Crystal & Method & Remark & Zero-charge formation energy from bcc Nb and bcc Mo metals [eV] \\
\hline
Nb on Mo's site in free-standing monolayer MoS2 (2H) under 4% biaxial tension & rev-vdW-DF2 & not checked against measurements & -0.84 \\